Calculated properties

DD-r2SCAN run on fluorite CaF2, V(F)-V(F), in its lowest form at each charge (remark: the supercell may bias an open shell's anisotropy; not checked against measurements) finished: lower bound over defect orientations of the formation energy change per unit tensile biaxial strain in the (001) plane, charge -1, Fermi level at VBM = -88 meV/%, (dE_f/dε_∥)_max over orientations, (001) biaxial strain, tension positive, q = -1, EF = E_VBM = -74 meV/%, strain derivative of the defect formation energy for uniaxial stress along [110] (tensile strain positive), charge state -1, EF at the VBM, minimum over defect orientations = -36 meV/%, strain coefficient of the formation energy (tension positive) for uniaxial loading along [110] with free lateral relaxation, most positive over orientations, charge -1, Fermi level at EV = -13 meV/%
DFT-r2SCAN run on monoclinic HfO2 (P21/c), Ti on Hf's site next to interstitial Li, in its lowest form at each charge (remark: the supercell may bias an open shell's anisotropy; not checked against measurements) finished: biaxial strain coefficient of the formation energy, (001) plane, tensile strain positive, charge state q = 0 = 1 meV/%, slope of defect formation energy vs. axial tensile strain, uniaxial stress in the [100] direction, q = 0 = -13 meV/%
DFT-HSE06 run on β-Ga2O3, Zn(Ga)-Hf(Ga), in its lowest form at each charge (remark: the supercell may bias an open shell's anisotropy; not checked against measurements) finished: rate of change of the formation energy with equibiaxial tensile strain in (001), charge +1, Fermi level at the top of the valence band = -241 meV/%, rate of change of formation energy with axial tensile strain, stress applied along [100] only, charge +1, electron chemical potential at the valence band maximum = -77 meV/%
DD-r2SCAN run on ordered Hf0.5Zr0.5O2 (Pc, #7), W(Hf)-Al(Zr), an ordered alloy, in its lowest form at each charge (remark: the supercell may bias an open shell's anisotropy; not checked against measurements) finished: biaxial strain coefficient of the formation energy, (001) plane, tensile strain positive, charge state q = 0 = 195 meV/%, slope of defect formation energy vs. axial tensile strain, uniaxial stress in the [100] direction, q = 0 = 44 meV/%
DFT-HSE06 run on rutile GeO2, N(O)-N(O), in its lowest form at each charge (remark: the supercell may bias an open shell's anisotropy; not checked against measurements) finished: biaxial strain coefficient of the formation energy, (001) plane, tensile strain positive, charge state q = 0 = -70 meV/%, minimum ∂E_form/∂ε over orientations, uniaxial tension along [100] with lateral relaxation, charge state 0 = -22 meV/%, strain sensitivity of the defect formation energy under [100] uniaxial tensile stress, signed maximum over orientations (q = 0) = -16 meV/%
DFT-r2SCAN run on alpha-quartz SiO2, Hf(Si)-C(O), in its lowest form at each charge (remark: depends on the cell's size; the supercell may bias an open shell's anisotropy; not checked against measurements) finished: rate of change of the formation energy with equibiaxial tensile strain in (001), charge +1, Fermi level at the top of the valence band = -119 meV/%, strain derivative of the defect formation energy for uniaxial stress along [100] (tensile strain positive), charge state +1, EF at the VBM, minimum over defect orientations = -156 meV/%, strain coefficient of the formation energy (tension positive) for uniaxial loading along [100] with free lateral relaxation, most positive over orientations, charge +1, Fermi level at EV = 46 meV/%
DFT-r2SCAN run on A-La2O3, V(La)-Zr(La), in its lowest form at each charge (remark: the supercell may bias an open shell's anisotropy; not checked against measurements) finished: rate of change of the formation energy with equibiaxial tensile strain in (001), charge -3, Fermi level at the top of the valence band = -182 meV/%, strain derivative of the defect formation energy for uniaxial stress along [100] (tensile strain positive), charge state -3, EF at the VBM, minimum over defect orientations = -49 meV/%, strain coefficient of the formation energy (tension positive) for uniaxial loading along [100] with free lateral relaxation, most positive over orientations, charge -3, Fermi level at EV = -21 meV/%
DD-r2SCAN run on baddeleyite (ZrO2), Ti(Zr)-N(O), in its lowest form at each charge (remark: the supercell may bias an open shell's anisotropy; not checked against measurements) finished: rate of change of the formation energy with equibiaxial tensile strain in (001), charge +2, Fermi level at the top of the valence band = 126 meV/%, rate of change of formation energy with axial tensile strain, stress applied along [100] only, charge +2, electron chemical potential at the valence band maximum = 55 meV/%
DFT-HSE06 run on cubic Sc2O3, Zr(Sc)-N(O), in its lowest form at each charge (remark: the supercell may bias an open shell's anisotropy; not checked against measurements) finished: lower bound over defect orientations of the formation energy change per unit tensile biaxial strain in the (001) plane, charge +1, Fermi level at VBM = -70 meV/%, (dE_f/dε_∥)_max over orientations, (001) biaxial strain, tension positive, q = +1, EF = E_VBM = -34 meV/%, strain derivative of the defect formation energy for uniaxial stress along [110] (tensile strain positive), charge state +1, EF at the VBM, minimum over defect orientations = -34 meV/%, strain coefficient of the formation energy (tension positive) for uniaxial loading along [110] with free lateral relaxation, most positive over orientations, charge +1, Fermi level at EV = -11 meV/%
DD-r2SCAN run on zircon-type HfSiO4, V(O)-Y(Hf), in its lowest form at each charge (remark: the pair may not be bound; the supercell may bias an open shell's anisotropy; not checked against measurements) finished: rate of change of the formation energy with equibiaxial tensile strain in (001), charge -2, Fermi level at the top of the valence band = -84 meV/%, strain derivative of the defect formation energy for uniaxial stress along [100] (tensile strain positive), charge state -2, EF at the VBM, minimum over defect orientations = -80 meV/%, strain coefficient of the formation energy (tension positive) for uniaxial loading along [100] with free lateral relaxation, most positive over orientations, charge -2, Fermi level at EV = 1 meV/%
HSEsol run on ZrSiO4 (I41/amd), F on O's site next to La on Zr's site, in its lowest form at each charge (remark: the supercell may bias an open shell's anisotropy; not checked against measurements) finished: rate of change of the formation energy with equibiaxial tensile strain in (001), charge +1, Fermi level at the top of the valence band = -269 meV/%, strain derivative of the defect formation energy for uniaxial stress along [100] (tensile strain positive), charge state +1, EF at the VBM, minimum over defect orientations = -155 meV/%, strain coefficient of the formation energy (tension positive) for uniaxial loading along [100] with free lateral relaxation, most positive over orientations, charge +1, Fermi level at EV = -100 meV/%
DFT-HSE06 run on bixbyite In2O3, Si(In)-N(O), in its lowest form at each charge (remark: the supercell may bias an open shell's anisotropy; not checked against measurements) finished: lower bound over defect orientations of the formation energy change per unit tensile biaxial strain in the (001) plane, charge +3, Fermi level at VBM = -71 meV/%, (dE_f/dε_∥)_max over orientations, (001) biaxial strain, tension positive, q = +3, EF = E_VBM = 112 meV/%, strain derivative of the defect formation energy for uniaxial stress along [110] (tensile strain positive), charge state +3, EF at the VBM, minimum over defect orientations = -65 meV/%, strain coefficient of the formation energy (tension positive) for uniaxial loading along [110] with free lateral relaxation, most positive over orientations, charge +3, Fermi level at EV = 72 meV/%
DD-r2SCAN run on C-type Y2O3, V(O)-Zr(Y), in its lowest form at each charge (remark: the supercell may bias an open shell's anisotropy; not checked against measurements) finished: biaxial strain coefficient of the defect formation energy ((001) plane, tensile positive), lowest value over all orientations, charge state 0 = 19 meV/%, max. slope of formation energy vs. (001) biaxial tensile strain across orientational variants of the defect, charge 0 = 35 meV/%, minimum ∂E_form/∂ε over orientations, uniaxial tension along [110] with lateral relaxation, charge state 0 = -7 meV/%, strain sensitivity of the defect formation energy under [110] uniaxial tensile stress, signed maximum over orientations (q = 0) = 36 meV/%
DFT-HSE06 run on Mg1 O1, Ti(Mg)-B(Mg), in its lowest form at each charge (remark: the supercell may bias an open shell's anisotropy; not checked against measurements) finished: lower bound over defect orientations of the formation energy change per unit tensile biaxial strain in the (001) plane, charge +2, Fermi level at VBM = -102 meV/%, (dE_f/dε_∥)_max over orientations, (001) biaxial strain, tension positive, q = +2, EF = E_VBM = -57 meV/%, strain derivative of the defect formation energy for uniaxial stress along [110] (tensile strain positive), charge state +2, EF at the VBM, minimum over defect orientations = -71 meV/%, strain coefficient of the formation energy (tension positive) for uniaxial loading along [110] with free lateral relaxation, most positive over orientations, charge +2, Fermi level at EV = -6 meV/%
DFT-HSE06 run on alpha-Al2O3 (R-3c, #167), Hf(Al)-Cl(O), in its lowest form at each charge (remark: the supercell may bias an open shell's anisotropy; not checked against measurements) finished: rate of change of the formation energy with equibiaxial tensile strain in (001), charge +1, Fermi level at the top of the valence band = -524 meV/%, strain derivative of the defect formation energy for uniaxial stress along [100] (tensile strain positive), charge state +1, EF at the VBM, minimum over defect orientations = -210 meV/%, strain coefficient of the formation energy (tension positive) for uniaxial loading along [100] with free lateral relaxation, most positive over orientations, charge +1, Fermi level at EV = -162 meV/%